Calculated properties

Within DFT-r2SCAN, a substitutional La impurity at the Sn site (LaSn) in tetragonal rutile tin(IV) oxide (charge state -1) is found to have an interatomic separation r(La-O) for the 2 O atoms closest to La of 2.27 Å, a La–O bond-stretching stiffness for each of the 2 O atoms closest to La of 7.5 eV/Å², a lanthanum–oxygen separation for the 3rd to 4th closest neighbouring oxygen atoms of 2.30 Å, a radial force constant per pair for the 3rd to 4th shortest La–O distances of 7.0 eV/Å², a La–O distance (5th to 6th nearest O atoms) of 2.37 Å and a La–O stretching force constant for the 5th to 6th nearest O atoms of 4.9 eV/Å².